DFT results

A neutral native Se interstitial (Se<sub>i</sub>) in WSeS (space group No. 12) (24-atom cell) was studied in PBE+D3(BJ), where its largest shift of a host atom equals 2.956 Å. Within r2SCAN, a neutral P vacancy in cristobalite-type BPO4 (space group I-4) (30-atom cell) is found to have a largest shift of a host atom of 0.833 Å. Within PBEsol, a neutral native Li interstitial (Li<sub>i</sub>) in Li (space group No. 225) (36-atom cell) is found to have a largest shift of a host atom of 1.184 Å. A neutral N interstitial (N<sub>i</sub>) in TiMoAl<sub>6</sub> (space group No. 12) (24-atom cell) was studied in r2SCAN, where its largest shift of a host atom equals 0.089 Å. A neutral native S interstitial (S<sub>i</sub>) in Mo<sub>2</sub>SSe<sub>3</sub> (space group No. 156) (24-atom cell) was studied in PBE+D3(BJ), where its largest shift of a host atom equals 1.429 Å. A neutral Cu interstitial (Cu<sub>i</sub>) in Si<sub>3</sub>CGe<sub>2</sub> (space group No. 156) (24-atom cell) was studied in PBEsol, where its largest shift of a host atom equals 0.739 Å. A neutral O interstitial (O<sub>i</sub>) in AlB2-type MgB<sub>2</sub> (space group No. 191) (24-atom cell) was studied in LDA, where its largest shift of a host atom equals 0.207 Å. A neutral native Si interstitial (Si<sub>i</sub>) in GeSiC<sub>2</sub> (space group No. 156) (36-atom cell) was studied in PBEsol, where its largest shift of a host atom equals 0.198 Å. Within PBE, a neutral native C interstitial (C<sub>i</sub>) in HfSiC<sub>2</sub> (space group No. 160) (under +2.25% of biaxial strain in the (0001) plane (on the ordered crystal's own axes), 28-atom cell) is found to have a largest shift of a host atom of 0.527 Å. A neutral Li interstitial (Li<sub>i</sub>) in zinc-blende GaN (space group No. 216) (32-atom cell) was studied in PBEsol, where its largest shift of a host atom equals 0.101 Å. Within PBE+D3(BJ), a neutral native W interstitial (W<sub>i</sub>) in WNbS<sub>2</sub>Se<sub>2</sub> (space group No. 187) (24-atom cell) is found to have a largest shift of a host atom of 0.988 Å. Within PBE, a neutral O interstitial (O<sub>i</sub>) in pyrite-type CuS<sub>2</sub> (24-atom cell) is found to have a largest shift of a host atom of 0.475 Å. Within r2SCAN, a neutral O interstitial (O<sub>i</sub>) in CSi<sub>7</sub> (space group No. 38) (32-atom cell) is found to have a largest shift of a host atom of 0.384 Å. A neutral H interstitial (H<sub>i</sub>) in D019 Ti<sub>3</sub>Al (24-atom cell) was studied in PBEsol, where its largest shift of a host atom equals 0.024 Å. Within PBE, a neutral native Li interstitial (Li<sub>i</sub>) in Li<sub>2</sub>CuO<sub>2</sub> (space group No. 71) (25-atom cell) is found to have a largest shift of a host atom of 0.260 Å. A neutral native Sn interstitial (Sn<sub>i</sub>) in CsRbPb<sub>2</sub>Sn<sub>2</sub>O<sub>7</sub> (space group No. 143) (26-atom cell) was studied in PBEsol, where its largest shift of a host atom equals 2.934 Å.